Computed values

Formula, Space group, Case, Theory, Remark, ²⁵Mg Fermi contact term a_iso [MHz], Anisotropic ²⁵Mg hyperfine coupling constant b (A∥ = a + 2b) [MHz]
MgO, -, "Mg vacancy, charge 0, spin 1, about D4h symmetry, nucleus: Mg with 6 O at 2.01 to 2.23 Å, 2.23 Å from the atom with the most spin, mean of 2 alike", PBEsol on HSE06 geometries, "HSE06, which gave the structure, may spread the hole too far; the isotropic part lacks core polarization", 1.33, -0.26
alpha-quartz SiO2, P3_221, "substitutional C on the O site neighboring substitutional Mg on the Si site, charge 0, spin 1, about C1 symmetry, nucleus: Mg with 4 O at 1.84 to 2.21 Å, part of the defect, 2.84 Å from the atom with the most spin", r2SCAN on HSE06 geometries, the ground state is unsure; the isotropic part lacks core polarization, -1.48, -0.22